Crystal  Symmetry  Theory  DMFT thermopower in the paramagnetic state at 600 K [uV/K]
Co1 Mn1  Pm-3m  r2SCAN+DMFT at 600 K with a fixed double counting, paramagnetic, with an assumed rate for phonons  19